r²SCAN run on (100) ScGaO3 surface (space group C2/m) finished: valence band maximum below the vacuum level = 6.7 eV
Boltzmann equation in the hybrid HSE06 run on GaCrF6 (space group Imma) (remark: without scattering by spins) finished: anisotropy factor κ_lat(max)/κ_lat(min) at T = 300 K from the BTE with the HSE06 hybrid functional = 1.05, smallest eigenvalue of κ_lat (HSE06, phonon BTE, T = 300 K) = 6.99 W/(m·K), HSE06 lattice thermal conductivity κ_lat at 300 K, averaged over x, y and z = 7.2 W/(m·K)
HSE06, on the structure from r²SCAN+U, of the electrons alone, at long wavelengths run on wolframite-type iron(III) niobate finished: n = 2.358, optical birefringence = 0.146
r²SCAN run on Au3Sn2Si3P6 (space group I-43m) finished: net magnetic moment μ = 0.0 μB per atom
r²SCAN run on Ba7PbBe4Ti7O26 (space group Cm) finished: B0 = 119 GPa
r²SCAN run on CaLuCuZn3As4 (space group P3m1), (01-12) surface (remark: may be polar) finished: specific surface energy = 0.5 J/m²
r²SCAN, from the optical spectrum run on BaMg2Cd4 (space group Pnma) finished: plasma frequency of the conduction electrons = 2.86 eV
r²SCAN+rVV10 run on OsV2S6 (space group P63/mcm) finished: cell volume per atom = 17 A^3/atom
HSEsol run on K2Cu4O3 (space group I-4m2) finished: net magnetic moment μ = 0.0 μB per atom
r²SCAN+DMFT at 600 K with a fixed double counting run on Co2Pd3 (space group R-3m) finished: DMFT luminous transmittance of a 10 nm thick metallic film = 25 %, band gap in the paramagnetic state (DMFT optics) = 0.0 eV, DMFT optical conductivity integrated up to 0.5 eV, normalized to the band-structure value = 67 %, DMFT-calculated linear absorption coefficient for 5000 nm light = 46.7 per μm, DMFT-calculated reflectivity R at λ = 5000 nm = 91 %, share of incident solar energy absorbed by a flat surface in DMFT = 28 %
r²SCAN run on Zr2SnO2 (space group I4/mmm) finished: ρ = 6.93 g/cm3, formation energy ΔEcp relative to the most competing phases = 136 meV atom⁻¹, cohesive energy of the solid = 6.41 eV per atom, N(EF) = 0.43 per eV per atom
PBE0 run on ScHf2TaO8 (space group Immm) finished: electronic part of the relative permittivity (εel) = 4.23, frequency of the softest optical mode at the Brillouin-zone center = 67 cm^-1, highest optical phonon frequency for q → 0 including the nonanalytic term = 836 cm^-1
GGA-PBEsol run on RhO2 (rhodium dioxide) (space group I4/m) finished: B0 = 137 GPa
AMSET without the carriers' screening of phonons (r²SCAN's bands fitted to HSE06's, with spin-orbit coupling) run on Ru2ZnGa4Ge (space group P42/m), temperature: 600, bands: hse06, carriers: holes, doping: 19 finished: Seebeck coefficient calculated with AMSET at 600 K and a hole concentration of 10¹⁹ cm⁻³ = 391 μV/K, AMSET power factor S²σ at optimal hole doping at 600 K = 37.0 μW/(cm K²), maximum p-type power factor along the best axis at 600 K from AMSET = 49.8 μW/(cm K²), AMSET peak σS² along the most favorable axis divided by σS² along the least favorable axis at equal p-type doping and 600 K = 1.6, dimensionless figure of merit at 600 K, optimized over hole concentration, for an assumed phonon thermal conductivity = 1.25
r²SCAN+rVV10 run on PbRe2O6 (space group R-3m) finished: Drude plasma energy (maximum over directions) = 4.90 eV, plasma frequency anisotropy ωp,max/ωp,mid = 5.3
r²SCAN run on MnHg2Ga4Sn2 (space group P2/m) finished: ρ = 8.41 g/cm3, cohesive energy of the solid = 2.39 eV per atom, N(EF) = 0.368 per eV per atom
a learned potential, at 300 K with vibrations, on a structure that the potential relaxed and DFT didn't run on YGeSbO6 (space group P312) finished: MLIP atomic volume at 300 K with phonon contributions = 12.02 A^3/atom
HSE run on MgHfN2 (space group I41/amd) finished: E_form = -1.5 eV per atom
r²SCAN+rVV10 run on TeS2O8 (space group C2/c) finished: highest Γ-point phonon frequency without LO–TO splitting = 1317 cm^-1, wavenumber of the most intense Raman band in the 120–400 cm⁻¹ region = 278 cm^-1, differential Raman cross-section per unit volume of the most intense peak between 120 and 400 cm⁻¹ = 248.4 10⁻⁹ per cm and steradian, area of the most intense Raman band in the 120–400 cm⁻¹ range as a percentage of the full-spectrum area = 15 %, differential Raman cross-section per unit volume summed over all non-LO lines between 120 and 400 cm⁻¹ = 594.3 10⁻⁹ per cm and steradian
r²SCAN+rVV10 run on ordered Cd0.5Zn0.5Sb (space group P21/c) finished: net magnetic moment μ = 0.0 μB per atom
an optimally tuned hybrid (PBE-based) run on V2Mo2O11 (space group P1) finished: tuned short-range exact-exchange mixing parameter = 19.1 %, spatial spread of the Wannier orbital on which the hybrid functional is tuned = 1.09 Å²
r²SCAN run on YSn (space group Cmcm) finished: net transport spin polarization along the majority-spin direction = 0.00 %, smallest principal plasma frequency = 2.20 eV, maximum plasma frequency over all directions = 5.20 eV, electron mean free path–resistivity product λρ_0 = 20.1 10⁻¹⁶ Ω m², resistivity times electron mean free path along the axis where the product is smallest = 9.8 10⁻¹⁶ Ω m², worst-axis ρλ product = 51.4 10⁻¹⁶ Ω m²
r²SCAN+rVV10 run on (BF3)(CF4)2(ClO2F) (space group P1) finished: B0 = 9 GPa
r²SCAN+D4 run on (10-1) ZrTe2Se surface (space group P21/m) finished: specific surface energy = 0.2 J/m²
HSE06 with spin-orbit coupling run on WO2 (space group P21/m) finished: Eg (HSE06+SOC) = 0.00 eV, E_inv (HSE06, negative for inverted bands) = 0.61 eV, HSE06 topologically non-trivial gap = 0.00 eV
HSE run on ZnAlSbTe (space group R3m) finished: E_form = -0.4 eV per atom
r²SCAN run on Cu4Zn3Si (space group R-3m) finished: cell volume per atom = 12 A^3/atom
r²SCAN run on Ca4InO5 (space group I4/m) finished: B0 = 117 GPa
r²SCAN run on LiTi6C5O2 (space group R-3m) finished: E_form = -1.5 eV per atom
r²SCAN run on PrZn3P3 (space group P63/mmc) finished: E_form = -0.7 eV per atom
r²SCAN run on Be2W3O8 (space group P63mc) finished: E_form = -2.3 eV per atom
rev-vdW-DF2 run on 2H-molybdenum disulfide (space group P63/mmc) finished: net magnetic moment μ = 0.0 μB per atom